{"formula": "gas-phase ion-pair formation e⁻ + GeEt4 → GeEt3⁺ + C2H5⁻ + e⁻", "xc": "CCSD(T)//ωB97X-D3(BJ)", "remark": "not checked against measurements", "thermochemical threshold at 0 K [eV]": 9.68}
{"formula": "the reaction Co(tmeda)Cl2(g) + SiH4(g) → Co(s) + CH3N(CH3)CHCHN(CH3)CH3(g) + SiCl2(g) + 3 H2(g)", "case": "tmeda: tetramethylethylenediamine", "xc": "optB88-vdW//rev-vdW-DF2", "remark": "this method missed its lab check, putting depositions too far uphill", "E_elec(products) − E_elec(reactants) [eV]": 1.67, "reaction free energy ΔG(T = 200 °C, pi = 1 bar for each gas) [eV]": -0.68, "reaction free energy ΔG(T = 300 °C, pi = 1 bar for each gas) [eV]": -1.09, "reaction free energy ΔG(T = 400 °C, pi = 1 bar for each gas) [eV]": -1.50}
{"formula": "AlN(101̄0) with one NH₂ on each top Al and one H on each top N, after adsorption of 8.6 HCl per nm²", "case": "simulation cell with a 0.93 nm² cross-section parallel to the surface", "xc": "r2SCAN+rVV10", "remark": "a rebuilt layer, which a real surface needn't reach; from a provisional projection", "mean ICOHP of the intact N–Al back bonds before modification, for surface N bonded to 1 H of the added atoms [eV]": -5.67, "mean ICOHP of the intact N–Al back bonds after modification, for surface N bonded to 1 added H [eV]": -5.53}
{"formula": "β-Si₃N₄(101̄0) terminated with 4.5 NH₂ and 4.5 NH per nm², at an adsorbed HCl coverage of 6.0 per nm²", "case": "removal of one surface atom as NH3(g), simulation cell with a 1.32 nm² cross-section parallel to the surface", "xc": "rev-vdW-DF2//r2SCAN+rVV10", "remark": "not checked against measurements; an upper bound", "ΔE_rem (minimum over sites found, any ligands supplied by the surface) [eV]": 1.11}
{"formula": "interstitial oxygen near the interface between SiO₂ and Si(111)", "case": "depth 0.7 Å in Si (interface 2), bonded to 2 Si in charge state 0 and to 2 Si in charge state -2", "xc": "HSE06", "remark": "one site in one model; one charge is only metastable; its rebonding leaves an atom further out short of a bond; the defect moves or rebonds away from this site; its depth differs with its charge; this method missed its lab check; includes rebonding", "ΔQ (0/-2) [amu^½ Å]": 18.3}
{"formula": "elementary step (CH₃)₂NNH₂* + O* ⟶ CH₃N(CH₂)NH₂* + OH* on O-precovered Mo(110) at 10.7 O per nm²", "case": "1.12 nm² of surface per periodic cell", "xc": "RPBE//rev-vdW-DF2", "remark": "the layer has a lower arrangement that the search missed; the layer rearranges into a higher form than its reference, and a lower one may exist", "difference in gas-referenced transition-state energy between the covered and clean surfaces (covered − clean) [eV]": 1.55}
{"formula": "Se-doped InGaZnO₄ (R3m, 1.56% of O sites, 7.7×10²⁰ cm⁻³)", "case": "Ga and Zn on distinct layers, neutral supercell dopants, site coordinated by 1 Ga + 3 Zn, host r2SCAN lattice constants, 3m site symmetry, SOC neglected", "xc": "LAK on r2SCAN geometries", "remark": "not checked against measurements; another form is close in energy, and other methods may prefer it; the valence band edge is ill-defined", "calculated center of gravity of the in-gap impurity band relative to the valence-band maximum [eV]": 0.30, "calculated lower edge of the in-gap impurity band relative to the VBM [eV]": 0.14, "calculated high-energy edge of the impurity band in the forbidden gap, measured from the top of the valence band [eV]": 0.42, "filling factor of the impurity band within the energy gap [%]": 100, "Se character of the in-gap impurity band [%]": 32, "weight on the first coordination shell of Se of the impurity band (IB) within the bandgap [%]": 17}
{"formula": "amorphous In-Zn oxide (In:Zn = 1:1)", "case": "O atom (neighbours In at 2.06 Å (which has 5 O), In at 2.08 Å (5 O), In at 2.17 Å (4 O); 2.54 Å from the defect) at interstitial H (charge -1; as H on metal; nearest metals In at 1.9 Å, Zn at 2.0 Å, In at 2.2 Å, In at 3.0 Å and In at 3.4 Å)", "xc": "LAK ΔSCF on r2SCAN geometries", "remark": "not checked against measurements; a learned potential made the glass; usually not the lowest form at this charge; includes a lasting rearrangement of the glass; without the cell's charged background, about 0.2 eV higher per unit of positive charge", "core-electron binding energy shift ΔCEBE of O 1s from the O mean in the defect-free film [eV]": -0.32}
{"formula": "F2 adsorbed on hydroxylated bixbyite In2O3(111), with 3.4 bridging OH per nm²", "case": "coverage 0.56 per nm², intact", "xc": "HSE06-D3//r2SCAN+rVV10", "remark": "not checked against measurements; partly dissociated, with a bond stretched by over 18%; at best metastable, as a reacted form is lower in r2SCAN+rVV10", "electronic adsorption energy ΔE_ads, exothermic negative [eV]": 0.00}
{"formula": "V_O near the Si₄O₅N₂/Si(001) interface", "case": "4.7 Å from interface 1 in a-Si₄O₅N₂, coordinated by 2 Si", "xc": "HISS", "remark": "one site in one model; shallow levels aren't counted; the defect moves or rebonds away from this site; its rebonding leaves an atom further out short of a bond", "thermodynamically stable charge state with the Fermi level at the Si valence band maximum [e]": 1, "stable charge state at the Si CBM [e]": 0.00}
{"formula": "gallium arsenide (GaAs)", "case": "oxygen–zinc complex (O_As–Zn_Ga), charge 0, atom: Zn with 3 As at 2.38 Å, part of the defect", "xc": "HSE06 ΔSCF on r2SCAN geometries", "remark": "such values missed their lab check, which had only other elements; one k-point can split like atoms by about 0.3 eV", "ΔEB(Zn 2p) relative to Zn_Ga (q = -1) [eV]": 0.83}
{"formula": "amorphous In-Ga-Zn oxide (In:Ga:Zn = 1:1:4)", "case": "In atom (with a share of the trapped electrons; neighbours O at 2.05, 2.13, 2.18 and 2.19 Å; nearest metal Zn at 2.84 Å; 6.68 Å from the defect) at interstitial H (charge -1; as a hydroxyl; nearest metals Zn at 2.5 Å, Zn at 2.5 Å, Zn at 2.5 Å, Zn at 2.8 Å and Ga at 3.2 Å)", "xc": "r2SCAN", "remark": "a learned potential made the glass; it may ionize in a larger cell; metals trap two of the electrons, and in HSE06 such forms are almost never as stable as charge +1", "sphere-projected s population difference for the same atom (defective minus defect-free)": 0.07}
{"formula": "hexagonal ruthenium (Ru)", "sg": "P6₃/mmc, #194", "case": "(0001) cleavage through a layer of substitutional Hf on Ru sites, Hf areal density 3.95 nm⁻², i.e. 1 per 4 in-plane primitive cells, uncharged cell, interlayer spacing 2.13 Å at the cut", "xc": "PBEsol on rescaled r2SCAN geometries", "remark": "not checked against measurements", "change in rigid work of separation per Hf atom relative to the pure crystal [eV]": -0.61, "critical stress σc for rigid cleavage, estimated at the r²SCAN peak-stress opening [GPa]": 38.6, "estimated change in peak cohesive stress (σ_max − σ_max,pure)/σ_max,pure at the r2SCAN peak-traction opening [%]": -8.4}
{"formula": "antipolar Pbca phase of HfO₂ with Y substituted on 6.25% of the cation sites and 1.56% of the O sites vacant for charge compensation", "case": "epitaxially strained to the (001) plane of the polar phase at 0% biaxial strain, in its own lowest-energy orientation, single Hf₃₀Y₂O₆₃ SQS", "xc": "r2SCAN+rVV10", "remark": "not checked against measurements", "calculated band gap (counting any defect levels) [eV]": 4.4}
{"formula": "atomic Si adsorbed on Si-terminated Mo3Si(110) precovered with 11.8 O per nm²", "case": "1.35 nm² of surface per periodic cell", "xc": "r2SCAN+rVV10//rev-vdW-DF2", "remark": "the same calculation in rev-vdW-DF2 missed its lab check on clean surfaces; the surface itself rearranges; the layer rearranges into a higher form than its reference, and a lower one may exist; the layer has a lower arrangement that the search missed", "ΔEf [SiH₄(g)/H₂(g) reference] [eV]": -0.03, "change in E_ads with respect to the pristine surface (positive = less strongly bound) [eV]": 0.48}
{"formula": "amorphous Ga-Zn oxide (Ga:Zn = 1:1)", "case": "Zn atom (bonded to 3 O at 1.84 to 1.97 Å), defect-free, quenched sample 3", "xc": "HSE06 on r2SCAN geometries", "remark": "such values missed their lab check; a learned potential made the glass", "⁶⁷Zn quadrupolar coupling constant C_Q [MHz]": 49.6}
{"formula": "Fe_6 cluster on α-cristobalite SiO₂(101) (2.4 OSiMe3/nm², 2.4 OH/nm²)", "case": "most stable configuration found, no reaction with the surface", "xc": "r2SCAN+rVV10", "remark": "this method missed its lab check; may include a change of the surface itself; an atom lies within the surface; rests on an intact structure that is metastable against reacting with the surface", "excess energy per atom relative to the bulk metal [eV]": 2.26, "binding energy per atom relative to free atoms (positive = bound) [eV]": 2.63, "dissociation energy into adsorbed 4-atom and 2-atom clusters [eV]": 3.71, "dissociation energy into adsorbed 3-atom and 3-atom clusters [eV]": 4.43}
{"formula": "the aqueous oxidation of the Si-Si bond of SiF3-SiH3 (a cluster model of silicon) by ClO⁻", "case": "3 further explicit waters, etchant at 1 mol/L, multistep oxidation", "xc": "DLPNO-CCSD(T)/CBS//B3LYP-D4 plus ωB97M-V/SMD solvation", "remark": "this method missed its lab check; the change with temperature is unreliable; only the oxidant's O transfer was searched, and its Cl transfer may be much faster", "log10 of the per-bond transition state theory rate in s⁻¹ at 80 °C in 1 M etchant": 2.5}
{"formula": "cubic titanium nitride (TiN)", "sg": "Fm3̄m, #225", "case": "(100) cleavage through a layer of substitutional Ru on Ti sites, Ru sheet, 2.79 per nm² or 1 per 4 primitive cells of the plane, charge-balanced cell, cut between atomic planes 2.12 Å apart, Ti and N outermost on either side, post-cleavage relaxed surface with Ru", "xc": "r2SCAN", "net Bader charge of ruthenium [e]": 0.78, "nearest Ru–N separation [angstrom]": 2.167, "height of ruthenium relative to the outermost substrate atom [angstrom]": -0.13, "Ru magnetic moment [μB]": 0.72}
{"formula": "4H-SiC", "sg": "P63mc", "case": "F on C's site next to vanadium (V, which isn't a vacancy) on Si's site, 4H polytype, charge +2, spin 1, on the hexagonal site of C and the quasi-cubic site of Si, about C1 symmetry, nucleus: V with 3 C at 1.99 to 2.03 Å and 1 F at 2.06 Å, part of the defect and with the most spin", "xc": "r2SCAN on HSE06 geometries", "remark": "not checked against measurements", "quadrupole coupling constant e²qQ/h for ⁵¹V [MHz]": -5.82}
{"formula": "cubic germanium (Ge)", "sg": "Fd3̄m, #227", "case": "interstitial chromium at a coherent (111) twin boundary, net charge +1 e", "xc": "HSE06 on r2SCAN geometries (VASP)", "remark": "not checked against measurements", "ΔE_seg, most favourable site in the fault, negative values favouring segregation [eV]": -0.111}
{"formula": "hydroxylated m-ZrO₂(001) with 7.5 bridging OH/nm²", "case": "band of the Mo-O stretch of O bonded to Mo and Zr (one mode per cell) at the reacting site after the step O-H* + MoO2Cl2 → O-MoO2Cl* + HCl, cell covering 1.1 square nanometres", "xc": "r2SCAN+rVV10", "remark": "not checked against measurements; the product may have lower forms", "IR intensity per cell from the dynamic dipole normal to the surface [km/mol]": 16}
{"formula": "zircon-type hafnium silicate", "case": "boron–silicon complex (B_Si–Si_Hf), charge 0, spin 1/2, about C1 symmetry, nucleus: Si with 5 O at 1.68 to 1.86 Å, part of the defect, 1.68 Å from the atom with the most spin", "xc": "PBEsol on HSE06 geometries", "remark": "a lower, rearranged state exists", "net spin within the atom's Voronoi cell [electrons]": -0.003}
{"formula": "tetragonal strontium titanate", "case": "molybdenum on the titanium site, charge 0, spin 1, about C4h symmetry, nucleus: Ti with 6 O at 1.93 to 2.00 Å, 3.93 Å from the atom with the most spin, mean of 4 alike", "xc": "DD-PBE0 on HSE06 geometries", "remark": "hardly checked against measurements for such a metal; much of the isotropic part may be the PAW potential's error; some of the distortion may be the host's own; the orbital term is left out, and may be large", "isotropic part of the ⁴⁷Ti hyperfine tensor [MHz]": 1.20}
{"formula": "reaction Ni(tmeda)(C2H5)Cl* → Ni(tmeda)(C2H4)Cl* + H* on Al-terminated Ni2Al3(10-11)", "case": "tmeda: tetramethylethylenediamine", "xc": "RPBE//rev-vdW-DF2", "remark": "this method puts whole depositions too far uphill; a bond is so stretched that an adsorbate may be little more than its pieces; a pose with a barely broken bond is lower", "surface reaction energy ΔE, each adsorbate in its own cell [eV]": 0.29}
{"formula": "Sc-doped t-ZrO₂ (P42/nmc) with 6.25% cation substitution, 1.56% charge-compensating and 3.12% uncompensated O vacancies per O site", "case": "0 GPa, Zr₃₀Sc₂O₆₁ quasirandom supercell, single configuration", "xc": "HSE06 on r2SCAN+rVV10 geometries", "remark": "the same calculation in r2SCAN+rVV10 missed its lab check", "energy relative to the polar orthorhombic Pca2_1 phase [meV per formula unit]": 6.6}
{"formula": "cubic tantalum nitride (TaN)", "sg": "Fm3̄m, #225", "case": "freestanding [100]-oriented nanowire, 0.61 nm in diameter,, periodic Ta₆N₆ cell of 12 atoms, current parallel to the wire, at 300 K", "xc": "r2SCAN", "remark": "not checked against measurements; partly reconstructed from the ideal cut", "Sharvin conductance at a Fermi-level offset of -0.2 eV [G₀]": 5.79, "Sharvin conductance at a Fermi-level offset of -0.1 eV [G₀]": 5.06, "Sharvin conductance at a Fermi-level offset of +0.1 eV [G₀]": 5.15, "Sharvin conductance at a Fermi-level offset of +0.2 eV [G₀]": 5.07}
{"formula": "lone W adatom on 3% biaxially compressed Ag(111)", "xc": "transition-state theory on PBEsol with r2SCAN+rVV10's prefactor", "remark": "not checked against measurements; only a scale, as the barrier is under 3 kT", "surface-diffusion hop rate per path, lowest-barrier direction, 25 °C [s⁻¹]": 4.1e+11, "surface-diffusion hop rate per path, lowest-barrier direction, 100 °C [s⁻¹]": 4.9e+11, "surface-diffusion hop rate per path, lowest-barrier direction, 250 °C [s⁻¹]": 6e+11, "surface-diffusion hop rate per path, lowest-barrier direction, 400 °C [s⁻¹]": 6.7e+11}
{"formula": "a-InGaZnO (In:Ga:Zn = 2:1:1)", "case": "In atom (bonded to 6 O; 3.76 Å from the defect) at interstitial H (charge -1; as a hydroxyl; nearest metals Ga at 2.2 Å, Zn at 2.3 Å, In at 2.4 Å, In at 3.0 Å and In at 3.0 Å)", "xc": "r2SCAN", "remark": "such values missed their lab check, which had only other elements; a learned potential made the glass; it may ionize in a larger cell; metals trap two of the electrons, and in HSE06 such forms are almost never as stable as charge +1; the sign means little, as η is near 1", "¹¹⁵In nuclear quadrupole coupling constant (C_Q) [MHz]": -163, "EFG tensor asymmetry": 0.98}
{"formula": "As dangling bond (backed by one Al, one Ga and one In) with added SH near the interface of Al2O3 on As-terminated In0.5Ga0.5As(001)", "case": "top interface Al₂O₃/In₀.₅Ga₀.₅As(001) with As termination, no. 1, 1.1 Å on the In₀.₅Ga₀.₅As side", "xc": "HSE06", "remark": "one site in one model; shallow levels aren't counted; a lower structure may be missing; the passivant doesn't stay bonded at the defect; the defect moves or rebonds away from this site", "charge state with the lowest formation energy at every Fermi level in the In₀.₅Ga₀.₅As gap [e]": 0.00}
{"formula": "reaction Ir(EtCp)(cod)* → Ir(cyclo[CCH2CH2CHCHCH2CH2CH])(EtCp)* + H* on Ir(211)", "case": "cod: 1,5-cyclooctadiene", "xc": "RPBE//rev-vdW-DF2", "remark": "an adsorbate's ring lies on the surface, and has nearly left its metal; the top lies below the separated reactants or products", "activation energy from the adsorbed reactant [eV]": -0.08}
{"formula": "gaseous Y(NH2)(NMe2)2⁺", "case": "doublet, cation of: amidobis(dimethylamido)yttrium", "xc": "ωB97X-D3(BJ)", "zero-point vibrational energy (ZPVE) [eV]": 5.051}